Q: What does DFT (r2SCAN) give for HfSnO4 (space group P2/c)?
A: The compression modulus is 198 GPa.

Task: estimate the DFT (r2SCAN) result for CaGa2Sb2O7 (space group R32).
Answer: compression modulus 61 GPa

Q: What does DFT (r2SCAN) give for orthorhombic SrHfO3 (space group Pnma)?
A: The compression modulus is 167 GPa.

Q: What does DFT (r2SCAN) give for trigonal Mg2ZnAs2 (space group P3m1)?
A: The compression modulus is 63 GPa.

Task: estimate the DFT (r2SCAN) result for cubic SrSi2 (space group P4332).
Answer: compression modulus 64 GPa
Experiment gives it a bulk modulus of 50.3 GPa (SrSi2 type).

Task: estimate the DFT (r2SCAN) result for hexagonal Ni2MnTe3 (space group P63/mmc).
Answer: compression modulus 62 GPa

Task: estimate the DFT (r2SCAN) result for tetragonal NbGe2 (space group I4/mmm).
Answer: compression modulus 152 GPa

Task: estimate the DFT (r2SCAN) result for fluorite-type CoSi2 (space group Fm-3m).
Answer: compression modulus 198 GPa
In the lab, CoSi2 (Fm-3m) shows a bulk modulus of 158 GPa (298 K, 660 A film on Si(100), from fitted C11 and C12, Brillouin scattering).

Q: What does DFT (r2SCAN) give for tetragonal ZrTa2N (space group P4/nmm)?
A: The compression modulus is 216 GPa.

Q: What does DFT (r2SCAN) give for orthorhombic NbWNi6 (space group Pmm2)?
A: The compression modulus is 251 GPa.

Q: What does DFT (r2SCAN) give for TiAs (space group P63/mmc)?
A: The compression modulus is 127 GPa.

Q: What does DFT (r2SCAN) give for trigonal Mn4FeGe3 (space group P-31m)?
A: The compression modulus is 108 GPa.

Q: What does DFT (r2SCAN) give for orthorhombic Mg2ZnO3 (space group Immm)?
A: The compression modulus is 175 GPa.

Q: What does DFT (r2SCAN) give for Fe5CoGa2 (space group Pbam)?
A: The compression modulus is 166 GPa.

Task: estimate the DFT (r2SCAN) result for rhombohedral Ra3Lu4O9 (space group R-3m).
Answer: compression modulus 116 GPa

Q: What does DFT (r2SCAN) give for δ′-Ti2N?
A: The compression modulus is 193 GPa.

Q: What does DFT (r2SCAN) give for orthorhombic ScTi4N5 (space group Immm)?
A: The compression modulus is 277 GPa.

Q: What does DFT (r2SCAN) give for hexagonal NaLa2(CO3)3F (space group P-6m2)?
A: The compression modulus is 98 GPa.

Task: estimate the DFT (r2SCAN) result for orthorhombic La2ZrO5 (space group Pnma).
Answer: compression modulus 144 GPa

Q: What does r²SCAN+rVV10 give for rhombohedral GaGeSe (space group R-3m)?
A: The compression modulus is 39 GPa.

Task: estimate the DFT (r2SCAN) result for monoclinic MgZn2Te3 (space group Cc).
Answer: compression modulus 45 GPa

Q: What does DFT-PBEsol give for hexagonal Hf2ZnN (space group P63/mmc)?
A: The compression modulus is 154 GPa.

Task: estimate the DFT (r2SCAN) result for triclinic ScTi9N9 (space group P-1).
Answer: compression modulus 259 GPa

Task: estimate the DFT (r2SCAN) result for FeCo4Ni7 (space group P-1).
Answer: compression modulus 215 GPa